DFT results

We ran PBEsol on AgSeTl (No. 62) and found that its minimum optical phonon frequency ω_min at the Γ point (imaginary modes negative) is 22.89 1/cm.

When AsCuSr (No. 194) is calculated with optB88-vdW, the minimum optical phonon frequency ω_min at the Γ point (imaginary modes negative) is 94.55 1/cm.

We ran r2SCAN on CsKLuInCl6 (R3) (on the lattice of CsKScInCl6) and found that its minimum optical phonon frequency ω_min at the Γ point (imaginary modes negative) is 40.03 1/cm, its ⟨ε_∞⟩ is 3.016, its long-wavelength index of refraction (isotropic average) is 1.737 and its optical birefringence (extraordinary minus ordinary) is -0.028.

We ran MACE-MPA-0 (machine-learned potential) on Cd3Pd2 (No. 164) and found that its minimum optical phonon frequency ω_min at the Γ point (imaginary modes negative) is 73.55 1/cm.

We ran HSE06 on CaNi2Y (No. 123) (same cell size and shape as CaYPt2) and found that its minimum optical phonon frequency ω_min at the Γ point (imaginary modes negative) is 67.47 1/cm.

We ran r2SCAN on Al4As3N (No. 38) (+2% (010) biaxial strain) and found that its minimum optical phonon frequency ω_min at the Γ point (imaginary modes negative) is -131.6 1/cm.

When Ge6Ta2V (No. 21) is calculated with PBEsol, the minimum optical phonon frequency ω_min at the Γ point (imaginary modes negative) is 87.08 1/cm, the electron-phonon coupling parameter is 0.596 and the electron mean free path λ (300 K) is 3.934 nm.

We ran PET-MAD-S 1.6 (machine-learned potential) on Ti3W3Al2C4 (P-3m1) and found that its minimum optical phonon frequency ω_min at the Γ point (imaginary modes negative) is 65.75 1/cm.

When AlC2Ta3 MAX phase (uniaxially strained by +1.5% along [0001]) is calculated with PBEsol, the minimum optical phonon frequency ω_min at the Γ point (imaginary modes negative) is 47.76 1/cm.

When AlIn3NP3 (No. 8) (+3.6% [100]/[010] shear strain) is calculated with GFN1-xTB (tight binding), the minimum optical phonon frequency ω_min at the Γ point (imaginary modes negative) is 44.44 1/cm.

When Cs2Cd2SSe2 (C2/m) (+2% biaxial strain in the (100) plane, other dimensions held) is calculated with SevenNet-0+D3(BJ) (machine-learned potential), the minimum optical phonon frequency ω_min at the Γ point (imaginary modes negative) is 32.70 1/cm.

When Z phase (CrNNb) (+1.5% [100]/[001] shear strain) is calculated with PBEsol, the minimum optical phonon frequency ω_min at the Γ point (imaginary modes negative) is 138.7 1/cm.

When HfS5SeSn2 (No. 156) is calculated with r2SCAN+D3(BJ), the minimum optical phonon frequency ω_min at the Γ point (imaginary modes negative) is 19.78 1/cm.

When AuInPd2 (No. 25) is calculated with PBEsol, the minimum optical phonon frequency ω_min at the Γ point (imaginary modes negative) is 67.40 1/cm, the electron-phonon coupling parameter is 0.183 and the electron mean free path λ (300 K) is 20.38 nm.

When BiLaO6Pt (No. 149) is calculated with PBEsol, the minimum optical phonon frequency ω_min at the Γ point (imaginary modes negative) is 91.04 1/cm, the ⟨ε_∞⟩ is 6.689, the long-wavelength index of refraction (isotropic average) is 2.586 and the optical birefringence (extraordinary minus ordinary) is -0.572.

When MgSe (No. 136) (+0.8% (100) biaxial strain) is calculated with GAM, the minimum optical phonon frequency ω_min at the Γ point (imaginary modes negative) is 60.64 1/cm, the ⟨ε_∞⟩ is 4.348 and the long-wavelength index of refraction (isotropic average) is 2.085. In experiments on unstrained MgSe (rock salt, Fm-3m), the refractive index is 2.44 (at 589 nm). In experiments on unstrained MgSe (rock-salt, Fm-3m), the electronic permittivity is 5.95.

We ran HSE06 on Al2Ru3Ti (No. 65) and found that its minimum optical phonon frequency ω_min at the Γ point (imaginary modes negative) is 139.6 1/cm.

We ran PBEsol on Ge8PbSi3 (No. 156) (pressurized to 1 GPa) and found that its minimum optical phonon frequency ω_min at the Γ point (imaginary modes negative) is 28.30 1/cm.

When AuLaPt2 (No. 123) is calculated with r2SCAN, the minimum optical phonon frequency ω_min at the Γ point (imaginary modes negative) is 70.36 1/cm.

We ran Stillinger-Weber (force field) on ordered Cd0.25Zn0.75Se0.75Te0.25 (No. 25) and found that its minimum optical phonon frequency ω_min at the Γ point (imaginary modes negative) is 62.35 1/cm.

We ran rVV10 on ZrVS3Se (P3m1) and found that its minimum optical phonon frequency ω_min at the Γ point (imaginary modes negative) is 30.68 1/cm.

We ran r2SCAN on F6Li2NaZn (No. 87) and found that its minimum optical phonon frequency ω_min at the Γ point (imaginary modes negative) is -217.3 1/cm.

We ran HISS+SOC on AtCa2O6Rb (No. 148) and found that its minimum optical phonon frequency ω_min at the Γ point (imaginary modes negative) is 65.17 1/cm.

When AgGaMg6 (No. 139) is calculated with PBEsol, the minimum optical phonon frequency ω_min at the Γ point (imaginary modes negative) is 70.39 1/cm, the phonon-limited in-plane resistivity ρ_ab at 300 K is 8.568 μΩ-cm, the phonon-limited electrical resistivity ρ_c at 300 K is 7.710 μΩ-cm, the electron-phonon coupling parameter is 0.390 and the electron mean free path λ (300 K) is 12.90 nm.

When POFCl2 (P21/c) is calculated with MACE-MPA-0+D3(BJ) (machine-learned potential), the minimum optical phonon frequency ω_min at the Γ point (imaginary modes negative) is 37.18 1/cm.

When ordered InP0.875As0.125 (No. 160) is calculated with PET-OMAD-S (machine-learned potential), the minimum optical phonon frequency ω_min at the Γ point (imaginary modes negative) is 26.04 1/cm, the average lattice thermal conductivity at 300 K is 29.25 W m⁻¹ K⁻¹, the κ_lat ⊥ c at 300 K is 31.05 W m⁻¹ K⁻¹, the c-axis κ_lat at 300 K is 25.65 W m⁻¹ K⁻¹ and the average lattice thermal conductivity of the isotopically pure crystal at 300 K is 29.38 W m⁻¹ K⁻¹.

When Al2PSb (Pmc21) (-0.5% biaxial strain in the (001) plane) is calculated with r2SCAN, the minimum optical phonon frequency ω_min at the Γ point (imaginary modes negative) is 57.76 1/cm, the average lattice thermal conductivity at 300 K is 32.97 W m⁻¹ K⁻¹ and the average lattice thermal conductivity of the isotopically pure crystal at 300 K is 33.51 W m⁻¹ K⁻¹.

When Ga2LaMgPd (No. 22) is calculated with PBEsol (remark: doubtful: it relaxed to a cell whose proportions differ from the given one's by over 8%), the minimum optical phonon frequency ω_min at the Γ point (imaginary modes negative) is 86.04 1/cm.

We ran PBEsol on O5VW (No. 38) and found that its minimum optical phonon frequency ω_min at the Γ point (imaginary modes negative) is -415.1 1/cm.

We ran r2SCAN on CF2N2Sr2 (No. 164) and found that its minimum optical phonon frequency ω_min at the Γ point (imaginary modes negative) is 69.77 1/cm, its ⟨ε_∞⟩ is 2.545, its long-wavelength index of refraction (isotropic average) is 1.595 and its optical birefringence (extraordinary minus ordinary) is 0.180.

We ran r2SCAN on BaOsO3 (Pm-3m) (at 8 GPa) and found that its minimum optical phonon frequency ω_min at the Γ point (imaginary modes negative) is 137.7 1/cm.

We ran PET-MAD-S 1.6 (machine-learned potential) on Al3As2In3Sb4 (No. 156) and found that its minimum optical phonon frequency ω_min at the Γ point (imaginary modes negative) is 25.98 1/cm.